Within HISS, the (110) face of CuAu5 in P4/mmm, tetragonal (8.1 Å film) is found to have a work function Φ of 4.83 eV.

Within DFT-r2SCAN, a (10-10) film of YNb2B6 (about 14 Å thick ({11-20} on the underlying hexagonal axes), with Cr for the outermost Nb) (remark: doubtful) is found to have a work function Φ of 5.27 eV.

The (100) face of InCuHf2 in I4/mmm, tetragonal (6.6 Å film) was studied in DFT-PBEsol, where its work function Φ equals 4.17 eV.

Within DFT-PBEsol, the (11-20) face of Cu2Ag3Co in P3m1, trigonal (4.1 Å film) is found to have a work function Φ of 4.47 eV.

The (10-10) surface of Sc4RhCu2Ga in R-3m (5.3 Å film) was studied in DFT-r2SCAN, where its work function Φ equals 3.40 eV.

Within DFT-r2SCAN, the (100) surface of PrCu2Si2 in I4/mmm (4.0 Å film) is found to have a work function Φ of 3.72 eV.

Within DFT-PBEsol, the (100) face of AlAg2Sc2 in Cmmm, orthorhombic (8.8 Å film) is found to have a work function Φ of 3.94 eV.

An atomically thin sheet of FeCa2O3Br in P4/nmm, tetragonal (2 layers) was studied in r2SCAN+D3(BJ) (remark: not the ground state), where its work function Φ equals 4.84 eV.